RPBE ΔSCF on r2SCAN+rVV10 geometries gives an O atom (bonded to C; O-C 1.17 Å; one of 6 alike) of intact adsorbed Co2(CO)8 on bare Cu(111) (coverage 1.14 per nm²) (remark: not checked against measurements; at best metastable, as a reacted form is lower) a core-level O 1s binding-energy shift (relative to O bonded to C in gaseous Co2(CO)8, a weighted mean over 7 such atoms, after adding the adsorbate-free surface's work function) of -3.29 eV.
rev-vdW-DF2 predicts that subsurface H_i in Ru(10-10) (least strongly bound atom of the H adlayer (10.1 nm⁻², 7 per cell), lowest-energy site at a depth of 2.15 to 4.3 Å, other adatoms remaining on the surface) (remark: this method missed its lab check on pure metals) has an energy difference ΔE with respect to H at the surface adsorption site of 0.82 eV.
PBEsol ΔSCF on r2SCAN+rVV10 geometries gives a C atom (in C2H6Al; bonded to 3 H and Al; one of 2 alike) of the adsorbed product of the step O-H* + AlMe3 → O-AlMe2* + CH4 on non-crystalline Al2O3 carrying 7.2 OH per nm² of surface (adsorbate coverage of 0.90 per nm²) (remark: its lab check passed, but had no case like this; one small patch, and a learned potential made the glass; the surface is metastable, as it has a lower form; the product may have lower forms) a BE(C 1s) relative to E_vac of the surface prior to adsorption (single-line experimental calibration) of 288.68 eV.
LAK on r2SCAN geometries predicts that a Ga atom (bonded to 4 O; 3.45 Å from the defect) at interstitial H (charge +1; as a hydroxyl; nearest metals In at 2.7 Å, In at 2.7 Å, In at 2.8 Å, Ga at 3.0 Å and Ga at 3.4 Å) in amorphous In-Ga oxide (In:Ga = 1:1) (remark: such values missed their lab check; a learned potential made the glass) has a C_Q(⁷¹Ga) of 18.5 MHz.
HSE06 on r2SCAN geometries predicts that an In atom (neighbours O at 2.03, 2.04, 2.11, 2.24 and 2.44 Å; nearest metal In at 3.00 Å; 3.77 Å from the defect) at an O vacancy holding one H (charge 0; as H on metal; the missing O was bonded to 4 In; nearest metals In at 1.8 Å, In at 2.4 Å, In at 2.7 Å, In at 2.7 Å and Zn at 3.4 Å) in non-crystalline In-Zn oxide of metal composition In:Zn = 5:1 (remark: not checked against measurements; a learned potential made the glass; it may ionize in a larger cell; this method's Ga and In couplings were 30 to 70% too small in two measured radicals; the isotropic part lacks core polarization; this form is never the stable one in HSE06) has a ¹¹⁵In isotropic hyperfine coupling constant of 69.2 MHz, a ¹¹⁵In HFCC (smallest-magnitude principal component) of 55.1 MHz, a ¹¹⁵In hyperfine coupling tensor principal component (intermediate in magnitude) of 58.3 MHz and an A_max(¹¹⁵In) (hyperfine principal value of largest magnitude) of 94.1 MHz.
r2SCAN predicts that an extra Ar atom in amorphous Ta4N5 (mean over cells, without zero-point energy) (remark: not checked against measurements; a most stable site has a host atom moved to another place, and a lower one may have been missed; a cell of the glass isn't fully settled; a learned potential made the glass) has a ΔE_sol,min per atom (Ar gas reference) of 2.75 eV.
HSE06 gives B at the Be position complexed with a Be vacancy in α-beryllia (lowest-energy structure taken separately for each charge) (remark: not checked against measurements) a V_rel (q = +1, EF = VBM) of -0.1 Å³, a relaxation volume (charge state +1, electron reservoir at the CBM) of 7.9 Å³, a change in formation energy per unit tensile biaxial strain in the (001) plane for charge state +1 with the Fermi level at the valence band maximum of 50 meV/%, a strain sensitivity of the defect formation energy under [100] uniaxial tensile stress, signed minimum over orientations (q = +1, Fermi level at VBM) of -8 meV/% and a formation energy change per unit tensile strain under [100] uniaxial stress, highest value over orientations, q = +1, EF at the valence band maximum of 44 meV/%.
r2SCAN+rVV10 gives a shorted FeCAP made of (001)-oriented Pca21 Hf0.5Zr0.5O2 and (111)-oriented, tantalum-terminated TaN electrodes (8 cation planes thick, ordered alloy, rock-salt TaN strained to fit the film, abrupt single-domain model, polarization counted from cubic fluorite, with 1 O removed for each outermost cation at its top interface, polarized away from the top interface) (remark: the same calculation in HSE06 missed its lab check) an electron Schottky barrier height with polarization pointing away from the interface of 1.53 eV, an n-type SBH (polarization into the interface) of 1.85 eV, a hole Schottky barrier height with polarization pointing away from the interface of 3.09 eV and a hole Schottky barrier height with polarization pointing toward the interface of 2.77 eV.
HSE06 on r2SCAN geometries predicts that a Zn atom (bonded to 4 O at 1.95 to 2.04 Å) in amorphous oxide with a metal composition of In:Ga:Zn = 1:3:6 (pristine, quenched model 6) (remark: such values missed their lab check; a learned potential made the glass) has a ⁶⁷Zn NMR quadrupolar coupling parameter C_Q of 19.3 MHz.
HSE06 gives near-interface V_P, fully strained (pseudomorphic) In0.5Ga0.5P on GaAs(001) (In0.5Ga0.5P side of interface 1, d = 3.5 Å, NN = 2 Ga + 2 In) (remark: one site in one model; one charge is only metastable; includes a wider rearrangement of the stack; this method missed its lab check; includes rebonding) a position of the vertical -1 → -2 level above the top of the valence band of GaAs of 1.68 eV, a Franck-Condon shift in the final state of the -1 → -2 charge transition of 0.30 eV, a position of the vertical -2 → -1 level above the top of the valence band of GaAs of 0.88 eV, a Franck-Condon shift in the final state of the -2 → -1 charge transition of 0.49 eV and a total mass-weighted displacement, -1/-2 of 11.0 amu^½ Å.
r2SCAN+rVV10 predicts that a bilayer of HfSSe (S-Hf-Se from the bottom) on SnS2 with its upper layer shifted 5/6 of the cell's long diagonal from AbC CbA stacking (sites lettered from the bottom, anions in capitals, strained to a common lattice, AbC AcB is at 1/3) (remark: not checked against measurements) has an energy referenced to the AbC AcB stacking order of 36.15 meV per unit cell, a vertical separation between the closest atomic planes of neighboring layers of 3.409 Å and an electrostatic potential step Δφ across the slab (vacuum above minus below) of -80.7 mV.
rev-vdW-DF2 gives the reaction HI* → H* + I* on Al/Cu-terminated η2-CuAl(001) (axes b < c < a) (remark: the saddle is mainly another motion than the bond's breaking) a dTS(I-H), breaking bond of 1.65 Å, a magnitude of the imaginary vibrational wavenumber at the saddle point, slab kept rigid of 29 1/cm, a net QTAIM charge on the adsorbate in the transition state of -0.05 e and a zero-point energy contribution to the forward activation barrier of -0.01 eV.